| Crystal | Symmetry | Case | Functional | Vacancy-induced change in total magnetic moment [μB] |
|---|---|---|---|---|
| triclinic As9S7 | P1 | neutral As vacancy | r²SCAN+rVV10 | 1 |
| monoclinic AsNiP | Cc | neutral Ni vacancy | DFT-r2SCAN | 0.00 |
| triclinic AlMn4N8Si3 | P1 | neutral N vacancy | DFT-r2SCAN | 0.11 |
| orthorhombic silicon carbide (SiC) | Pnnm | neutral Si vacancy | DFT-r2SCAN | 0.00 |
| rhombohedral KScSe2 | R-3m | neutral Se vacancy | DFT-r2SCAN | 0.94 |
| rhombohedral GaInMg3O6 | R3m | neutral O vacancy | DFT-r2SCAN | 0.00 |
| triclinic Cd6Cs4OS7 | P1 | neutral Cd vacancy | r²SCANh | 0.00 |
| AgNbO3 | R3c | neutral O vacancy | DFT-PBEsol | 0.00 |